First-principles data

Task: estimate the SOGGA result for MnCoRh$_{2}$Al$_{4}$ (I4mm) (remark: doubtful: it includes the strain energy of another functional's geometry).
Answer: energy of mixing ΔE$_{mix}$ (reference states: MnCo$_{3}$Al$_{4}$ and MnRh$_{3}$Al$_{4}$, both in space group P4/mmm) 16.90 meV atom⁻¹